We ran HSE06 on r²SCAN geometries on a Ga atom (bonded to 5 O at 1.82 to 2.08 Å) in amorphous InGaZnO4 of low density (4.75 g/cm³) (defect-free, quenched sample 4) (remark: such values missed their lab check; a learned potential made the glass) and found that its C_Q (e²qQ/h) of ⁷¹Ga is -19.3 MHz.
We ran HSE06 on r²SCAN geometries on a Ga atom (with a share of the trapped electrons; neighbours O at 1.84, 1.89 and 1.91 Å; nearest metal In at 2.70 Å; 1.37 Å from the defect) at an O vacancy holding one H (charge -1; as H on metal; the missing O was bonded to 3 Ga; nearest metals Ga at 1.4 Å, In at 2.1 Å, Zn at 2.4 Å, Ga at 3.3 Å and Ga at 3.4 Å) in a-In–Ga–Zn–O with cation ratio In:Ga:Zn = 1:3:2 (remark: such values missed their lab check; a learned potential made the glass; metals trap two of the electrons, and in HSE06 such forms are almost never as stable as charge +1) and found that its C_Q (e²qQ/h) of ⁷¹Ga is 15.0 MHz and its asymmetry parameter of the nuclear quadrupole interaction is 0.80.
We ran HSE06 on r²SCAN geometries on a Ga atom (bonded to 4 O; 3.72 Å from the defect) at interstitial H (charge -1; as H on metal; nearest metals Zn at 1.7 Å, Zn at 1.7 Å, In at 2.5 Å, Ga at 3.0 Å and Zn at 3.2 Å) in a-In–Ga–Zn–O with cation ratio In:Ga:Zn = 2:1:1 (remark: such values missed their lab check; a learned potential made the glass; usually not the lowest form at this charge) and found that its C_Q (e²qQ/h) of ⁷¹Ga is -13.9 MHz.
When a Ga atom (bonded to 4 O; 2.62 Å from the defect) at interstitial H (charge +1; as a hydroxyl; nearest metals Ga at 2.4 Å, In at 2.5 Å, Ga at 2.6 Å, In at 2.7 Å and Ga at 2.8 Å) in amorphous In-Ga-O with In:Ga = 1:2 is calculated with LAK on r²SCAN geometries (remark: such values missed their lab check; a learned potential made the glass), the C_Q (e²qQ/h) of ⁷¹Ga is -12.7 MHz.
We ran HSE06 on r²SCAN geometries on a Ga atom (bonded to 5 O; to 4 O without the defect; 2.48 Å from the defect) at interstitial H (charge -1; as a hydroxyl; nearest metals Ga at 2.5 Å, Ga at 2.6 Å, Zn at 2.7 Å, Zn at 2.7 Å and Zn at 3.0 Å) in amorphous In-Ga-Zn oxide (In:Ga:Zn = 2:1:2) (remark: such values missed their lab check; a learned potential made the glass; it may ionize in a larger cell; metals trap two of the electrons, and in HSE06 such forms are almost never as stable as charge +1; includes a lasting rearrangement of the glass) and found that its C_Q (e²qQ/h) of ⁷¹Ga is 17.2 MHz.
When a Ga atom (bonded to 4 O; 3.64 Å from the defect) at an O vacancy (charge +2; the missing O was bonded to 2 In and 1 Zn; nearest metals Zn at 2.0 Å, In at 2.3 Å, In at 2.6 Å, Ga at 3.2 Å and Zn at 3.3 Å) in amorphous In-Ga-Zn oxide (In:Ga:Zn = 3:1:2) is calculated with DFT (r2SCAN) (remark: such values missed their lab check; a learned potential made the glass), the C_Q (e²qQ/h) of ⁷¹Ga is -12.4 MHz and the asymmetry parameter of the nuclear quadrupole interaction is 0.89.
When a Ga atom (bonded to 5 O at 1.88 to 2.09 Å) (the higher in coupling of 2 such) in amorphous In-Ga oxide (In:Ga = 1:1) (defect-free, quenched sample 1) is calculated with r²SCAN with semicore states (remark: such values missed their lab check; a learned potential made the glass), the C_Q (e²qQ/h) of ⁷¹Ga is -8.0 MHz.
We ran DFT (r2SCAN) on a Ga atom (bonded to 4 O; 3.73 Å from the defect) at interstitial H (charge -1; as a hydroxyl; nearest metals Ga at 2.4 Å, In at 2.6 Å, Ga at 2.6 Å, In at 3.0 Å and Zn at 3.1 Å) in a-In–Ga–Zn–O with cation ratio In:Ga:Zn = 2:3:1 (remark: such values missed their lab check; a learned potential made the glass; metals trap two of the electrons, and in HSE06 such forms are almost never as stable as charge +1) and found that its C_Q (e²qQ/h) of ⁷¹Ga is -14.9 MHz and its asymmetry parameter of the nuclear quadrupole interaction is 0.72.
When a Ga atom (bonded to 4 O at 1.78 to 1.89 Å) in amorphous form of Ga$_{2}$O$_{3}$ (defect-free, quenched sample 1) is calculated with DFT (r2SCAN) (remark: such values missed their lab check; a learned potential made the glass), the C_Q (e²qQ/h) of ⁷¹Ga is -23.9 MHz and the asymmetry parameter of the nuclear quadrupole interaction is 0.15.
We ran DFT (r2SCAN) on a Ga atom (bonded to 4 O; 3.47 Å from the defect) at an O vacancy (charge 0; the missing O was bonded to 3 In and 1 Ga; nearest metals Ga at 1.5 Å, In at 1.8 Å, In at 2.4 Å, In at 3.3 Å and Ga at 3.3 Å) in amorphous In-Ga oxide (In:Ga = 3:1) (remark: such values missed their lab check; a learned potential made the glass) and found that its C_Q (e²qQ/h) of ⁷¹Ga is 20.6 MHz and its asymmetry parameter of the nuclear quadrupole interaction is 0.34.
We ran LAK on r²SCAN geometries on a Ga atom (bonded to 3 O and 1 H; to 4 O without the defect; 1.76 Å from the defect) at an O vacancy holding one H (charge +1; as H on metal; the missing O was bonded to 2 Ga and 1 Zn; nearest metals Ga at 1.8 Å, Ga at 2.1 Å, Ga at 3.2 Å, Zn at 3.4 Å and Zn at 3.4 Å) in a-In–Ga–Zn–O with cation ratio In:Ga:Zn = 1:1:2 (remark: such values missed their lab check; a learned potential made the glass; includes a lasting rearrangement of the glass) and found that its C_Q (e²qQ/h) of ⁷¹Ga is 24.7 MHz.
When a Ga atom (bonded to 4 O; to 5 O without the defect; 2.86 Å from the defect) at an O vacancy holding one H (charge -1; as H on metal; the missing O was bonded to 2 Ga and 2 Zn; nearest metals Ga at 1.4 Å, Ga at 1.7 Å, Ga at 2.1 Å, Ga at 3.0 Å and Ga at 3.6 Å) in amorphous Ga-Zn-O with Ga:Zn = 5:1 is calculated with HSE06 on r²SCAN geometries (remark: such values missed their lab check; a learned potential made the glass; metals trap two of the electrons, and in HSE06 such forms are almost never as stable as charge +1), the C_Q (e²qQ/h) of ⁷¹Ga is 21.5 MHz.
We ran LAK on r²SCAN geometries on a Ga atom (bonded to 4 O; 3.14 Å from the defect) at an O vacancy holding one H (charge -1; as H on metal; the missing O was bonded to 2 Ga and 1 Zn; nearest metals Ga at 1.8 Å, Zn at 1.9 Å, Ga at 2.7 Å, Ga at 3.1 Å and Ga at 3.4 Å) in amorphous In-Ga-Zn oxide (In:Ga:Zn = 1:1:4) (remark: such values missed their lab check; a learned potential made the glass; it may ionize in a larger cell; metals trap two of the electrons, and in HSE06 such forms are almost never as stable as charge +1) and found that its C_Q (e²qQ/h) of ⁷¹Ga is -9.3 MHz.
When a Ga atom (bonded to 4 O; 3.27 Å from the defect) at an O vacancy (charge +2; the missing O was bonded to 1 Ga and 3 Zn; nearest metals Zn at 2.1 Å, Zn at 2.4 Å, Ga at 2.5 Å, Ga at 2.9 Å and Zn at 3.2 Å) in a-In–Ga–Zn–O with cation ratio In:Ga:Zn = 1:3:6 is calculated with LAK on r²SCAN geometries (remark: such values missed their lab check; a learned potential made the glass; the structure isn't a minimum in HSE06; includes a lasting rearrangement of the glass), the C_Q (e²qQ/h) of ⁷¹Ga is -15.2 MHz.
We ran r²SCAN with semicore states on a Ga atom (bonded to 4 O at 1.81 to 1.88 Å) (the lower in coupling of 2 such) in amorphous In-Ga oxide (In:Ga = 2:1) (defect-free, quenched sample 1) (remark: such values missed their lab check; a learned potential made the glass) and found that its C_Q (e²qQ/h) of ⁷¹Ga is 18.7 MHz.
When a Ga atom (bonded to 4 O; 3.33 Å from the defect) at interstitial H (charge -1; as H on metal; nearest metals In at 1.8 Å, Ga at 2.7 Å, In at 2.9 Å, Ga at 3.3 Å and Ga at 3.7 Å) in amorphous In-Ga-Zn oxide (In:Ga:Zn = 2:2:1) is calculated with LAK on r²SCAN geometries (remark: such values missed their lab check; a learned potential made the glass; usually not the lowest form at this charge; includes a lasting rearrangement of the glass), the C_Q (e²qQ/h) of ⁷¹Ga is 13.4 MHz.
We ran HSE06 on r²SCAN geometries on a Ga atom (bonded to 4 O; 3.64 Å from the defect) at an O vacancy holding one H (charge -1; as H on metal; the missing O was bonded to 3 In; nearest metals In at 2.1 Å, In at 2.1 Å, In at 3.1 Å, In at 3.6 Å and Ga at 3.7 Å) in amorphous In-Ga-Zn oxide (In:Ga:Zn = 10:1:1) (remark: such values missed their lab check; a learned potential made the glass; it may ionize in a larger cell; metals trap two of the electrons, and in HSE06 such forms are almost never as stable as charge +1; includes a lasting rearrangement of the glass; the sign means little, as η is near 1) and found that its C_Q (e²qQ/h) of ⁷¹Ga is -6.1 MHz.
When a Ga atom (bonded to 4 O at 1.78 to 1.96 Å) in a-In–Ga–Zn–O with cation ratio In:Ga:Zn = 3:1:1 (defect-free, quenched sample 3) is calculated with DFT (r2SCAN) (remark: such values missed their lab check; a learned potential made the glass), the C_Q (e²qQ/h) of ⁷¹Ga is 24.1 MHz and the asymmetry parameter of the nuclear quadrupole interaction is 0.44.
When a Ga atom (bonded to 4 O; 3.19 Å from the defect) at interstitial H (charge -1; as a hydroxyl; nearest metals Zn at 2.5 Å, Zn at 2.5 Å, Zn at 2.5 Å, Ga at 3.2 Å and Ga at 3.2 Å) in a-In–Ga–Zn–O with cation ratio In:Ga:Zn = 1:2:1 is calculated with LAK on r²SCAN geometries (remark: such values missed their lab check; a learned potential made the glass; metals trap two of the electrons, and in HSE06 such forms are almost never as stable as charge +1; includes a lasting rearrangement of the glass), the C_Q (e²qQ/h) of ⁷¹Ga is 10.4 MHz.
When a Ga atom (bonded to 4 O; 2.98 Å from the defect) at interstitial H (charge -1; as a hydroxyl; nearest metals Ga at 2.4 Å, Zn at 2.6 Å, Zn at 2.8 Å, In at 2.9 Å and Ga at 3.0 Å) in a-In–Ga–Zn–O with cation ratio In:Ga:Zn = 4:2:3 is calculated with HSE06 on r²SCAN geometries (remark: such values missed their lab check; a learned potential made the glass; metals trap two of the electrons, and in HSE06 such forms are almost never as stable as charge +1), the C_Q (e²qQ/h) of ⁷¹Ga is -9.4 MHz.